With r2SCAN meta-GGA, we obtain for ordered Ti13Ta1.5Nb1.5N16 (R3m) an energy of formation of -1.79 eV/atom.